formula & symmetry & method & remark & enthalpy of formation [eV atom⁻¹] \\
\hline
tetragonal FeRe$_{2}$CSn & P4/mmm & revPBE & not the ground state; doubtful: it includes the strain energy of another functional's geometry & 0.37 \\